Simulation summary

[r2SCAN+D3(BJ)] Na2PdSe2 (Cmc21), Cl substituting for Se (site 2 of 2), 8.33% Cl: total spin moment ms of the cell = 1 μ_B, maximum spin magnetic moment on a single atom = 0.252 μ_B
[mTASK] Cs1 K1 Na2 Te2 (No. 99), neutral vacancy on the Cs sublattice (V_Cs), 24-atom cell (remark: doubtful): total spin moment ms of the cell = 0.993 μ_B
[HSE06] InCr3VTe8 (R3m), neutral Te vacancy (next to 3 Cr and 1 In), 26-atom cell: total spin moment ms of the cell = 20.2 μ_B, maximum spin magnetic moment on a single atom = 3.543 μ_B
[SCAN+rVV10] CaAlTaO5 (C2/c), Cd substituting for Al, 1 in 4: total spin moment ms of the cell = 1 μ_B, maximum spin magnetic moment on a single atom = 0.256 μ_B
[PBEsol] Nb3 O10 Ta1 (No. 1), neutral vacancy on the Nb sublattice (V_Nb) (site 2 of 3), 28-atom cell: total spin moment ms of the cell = 1 μ_B, maximum spin magnetic moment on a single atom = 0.375 μ_B
[r²SCAN] Ba2 O5 W1 (No. 62), Ti dopant on a W site (Ti_W), 1 in 4: total spin moment ms of the cell = 2 μ_B, maximum spin magnetic moment on a single atom = 0.699 μ_B
[PBEsol+U] rhombohedral LaGaO3, Eu dopant on a La site (Eu_La), 1 in 8: total spin moment ms of the cell = 6.001 μ_B, maximum spin magnetic moment on a single atom = 6.214 μ_B
[TASK] S1 Zn1 (No. 8), Re dopant on a Zn site (Re_Zn) (site 3 of 5), 1 in 15 (remark: doubtful: a missing or small moment may come from starting with too little spin, or none): total spin moment ms of the cell = 1.053 μ_B, maximum spin magnetic moment on a single atom = 0.680 μ_B
[TASK] RbAsO2 (Pbcm), neutral Rb vacancy, 32-atom cell: total spin moment ms of the cell = 1 μ_B, maximum spin magnetic moment on a single atom = 0.180 μ_B
[BEEF-vdW] wurtzite CdSe (No. 186), Ti dopant on a Cd site (Ti_Cd), 12.5% Ti: total spin moment ms of the cell = 1.957 μ_B, maximum spin magnetic moment on a single atom = 1.473 μ_B
[HSE06] Ga1 In1 P2 (No. 115), Si dopant on a Ga site (Si_Ga) (site 3 of 3), 1 in 8 (remark: doubtful): total spin moment ms of the cell = 0.000 μ_B, maximum spin magnetic moment on a single atom = 0.000 μ_B
[HSE06] Fe1 Ge1 Na2 S4 (No. 82), neutral interstitial Na (Na_i), 32-atom cell: total spin moment ms of the cell = 15 μ_B, maximum spin magnetic moment on a single atom = 3.487 μ_B
[r²SCAN] Cl6 Rb1 Ru1 (No. 166), F dopant on a Cl site (F_Cl), 1 in 24: total spin moment ms of the cell = 0.000 μ_B, maximum spin magnetic moment on a single atom = 1.900 μ_B
[rVV10] orthorhombic Sb2S3, Ta dopant on a Sb site (Ta_Sb) (5-fold site), 1 in 16 (remark: doubtful: the moment doesn't fit the electron count, so bands are partly filled on this k-mesh): total spin moment ms of the cell = 0.672 μ_B, maximum spin magnetic moment on a single atom = 0.292 μ_B
[PBEsol] Al1 Cr2 O6 Sc1 (No. 146), neutral interstitial Sc (Sc_i), 40-atom cell: total spin moment ms of the cell = 21 μ_B, maximum spin magnetic moment on a single atom = 2.310 μ_B
[TASK] I1 O6 Pb1 Sc1 (No. 149), neutral H interstitial (H_i), 27-atom cell: total spin moment ms of the cell = 1 μ_B, maximum spin magnetic moment on a single atom = 0.185 μ_B
[r²SCAN] bridgmanite (MgSiO3) (No. 62), Ti dopant on a Mg site (Ti_Mg), 1 in 8: total spin moment ms of the cell = 2 μ_B, maximum spin magnetic moment on a single atom = 1.456 μ_B
[PBEsol] wolframite-type InTaO4, Co dopant on a Ta site (Co_Ta), 1 in 4: total spin moment ms of the cell = 2 μ_B, maximum spin magnetic moment on a single atom = 1.061 μ_B
[TASK] O3 W1 (No. 113), Au dopant on a W site (Au_W), 1 in 8 (remark: doubtful): total spin moment ms of the cell = 1 μ_B
[r2SCAN+D3(BJ)] C2NH8Br (P21/m), Ge substituting for N, 1 in 4: total spin moment ms of the cell = 1 μ_B, maximum spin magnetic moment on a single atom = 0.182 μ_B
[DD-RSH-CAM] Al5 N6 Sc1 (No. 115), neutral vacancy on the N sublattice (V_N) (site 2 of 3), 48-atom cell (remark: doubtful): total spin moment ms of the cell = 0.500 μ_B, maximum spin magnetic moment on a single atom = 0.033 μ_B
[vdW-DF-cx] monoclinic LaNbO4, Re dopant on a Nb site (Re_Nb), 1 in 4: total spin moment ms of the cell = 2 μ_B, maximum spin magnetic moment on a single atom = 1.256 μ_B
[r²SCAN] β-Sr2SiO4, Ni dopant on a Si site (Ni_Si), 1 in 4: total spin moment ms of the cell = 4 μ_B, maximum spin magnetic moment on a single atom = 2.003 μ_B
[r2SCAN+D3(BJ)-ATM] M'-YTaO4 (P2/c), Na substituting for Ta, 25% Na: total spin moment ms of the cell = 4 μ_B, maximum spin magnetic moment on a single atom = 0.785 μ_B
[vdW-DF-C09] Hf1 S6 Se2 Zr3 (No. 1), neutral vacancy on the S sublattice (V_S) (site 3 of 6), 24-atom cell (remark: doubtful: the moment doesn't fit the electron count, so bands are partly filled on this k-mesh): total spin moment ms of the cell = 1.669 μ_B, maximum spin magnetic moment on a single atom = 0.468 μ_B
[HSE06] infinite-layer CaCuO2, Fe dopant on a Ca site (Fe_Ca), 1 in 8 (remark: doubtful: the k-mesh, or the interpolation on it, may be too coarse): total spin moment ms of the cell = 1.997 μ_B
[LAK] Cd1 O1 (No. 87), neutral vacancy on the Cd sublattice (V_Cd), 24-atom cell: total spin moment ms of the cell = 2 μ_B, maximum spin magnetic moment on a single atom = 0.696 μ_B
[LDA] Cd1 K2 N12 (No. 12), neutral O interstitial (O_i), 45-atom cell: total spin moment ms of the cell = 2 μ_B, maximum spin magnetic moment on a single atom = 1.095 μ_B
[PBEsol] TlZnCl3 (C2/m), neutral Cl vacancy (1-fold site), 30-atom cell: total spin moment ms of the cell = 1 μ_B, maximum spin magnetic moment on a single atom = 0.196 μ_B
[r²SCAN] Bi2SiO5 (Cmc21), Sb substituting for Si, 1 in 4: total spin moment ms of the cell = 1 μ_B, maximum spin magnetic moment on a single atom = 0.189 μ_B
[PBEsol] Mn1 Na2 O6 Te1 (No. 146), Cr dopant on a Mn site (Cr_Mn), 1 in 4: total spin moment ms of the cell = 11 μ_B, maximum spin magnetic moment on a single atom = 2.495 μ_B
[HSE06] corundum-type V2O3, Zr dopant on a vanadium site (Zr_V), 1 in 16: total spin moment ms of the cell = 31 μ_B, maximum spin magnetic moment on a single atom = 1.963 μ_B